crystal & system & theory & remark & vertical level above valence band of GaAs (charge +2 to +1) [eV] & relaxation energy after the vertical transition (charge +2 to +1) [eV] & mass-weighted displacement ΔQ between the charge states (+2/+1) [amu^½ Å] \\
\hline
near-interface arsenic vacancy in the HfO2/Ga-terminated GaAs(001) stack & 1.8 Å into the GaAs from interface 1, the upper cation-terminated (001) face of GaAs against HfO2, site bonded to 4 Ga & HSE06 hybrid DFT & one site in one model; one charge is only metastable; this method missed its lab check; includes rebonding & 0.78 & 1.04 & 9.2 \\